Calculated properties

Compound; Symmetry; System; Method; Remark; Result
sapphire (aluminium oxide); -; hafnium dopant on an aluminum site (HfAl), total spin moment of 0 μB in the -1 charge state and 1 μB in the -2 charge state; r2SCAN; "one charge would lose its carrier to a band; this method missed its lab check"; "(2-/-) defect level above the top of the valence band 7.17 eV; (2-/-) defect level below the bottom of the conduction band -0.01 eV"
gas-phase reaction Mo(PF3)6 → Mo(PF3)5 + PF3; -; -; a collision-limit estimate on PBE0-D3(BJ); not checked against measurements; "log10(k∞,max/s⁻¹) at 200 °C -0.2; log10(k∞,max/s⁻¹) at 300 °C 3.5; log10(k∞,max/s⁻¹) at 400 °C 6.0"
α-quartz silicon dioxide; P3221; bromine dopant on an oxygen site (BrO), total spin moment of 1 μB in the 0 charge state and 0 μB in the -1 charge state; HISS; such barriers missed their lab check, and real ones can be far lower; "classical electron trapping barrier from configuration-coordinate potential energy curves, defect charge 0 before capture 0.06 eV; Marcus activation energy for electron capture by the defect in charge state 0 0.00 eV; E_b (Marcus), hole capture, q = -1 1.81 eV"
amorphous 3:2:1 indium-gallium-zinc oxide; -; "O atom (bonded to 2 In and 1 Ga; 3.89 Å from the defect) at an O vacancy holding one H (charge -1; as H on metal; the missing O was bonded to 3 In and 1 Ga; nearest metals Ga at 2.0 Å, In at 2.3 Å, In at 2.3 Å, In at 2.8 Å and Zn at 3.5 Å)"; LAK on r2SCAN geometries; "such values missed their lab check; a learned potential made the glass; it may ionize in a larger cell; metals trap two of the electrons, and in HSE06 such forms are almost never as stable as charge +1; includes a lasting rearrangement of the glass"; ¹⁷O quadrupole coupling constant (C_Q) 4.38 MHz